r2SCAN run on MoVP2(10-10) [P-3m1], 8.1 Å thick finished: work function Φ = 4.8 eV
rev-vdW-DF2 run on TaSn2TiS8, neutral S-site vacancy (VS) (next to 2 Sn and 1 Ti) in a sheet, supercell of 36 atoms finished: work function Φ = 5.9 eV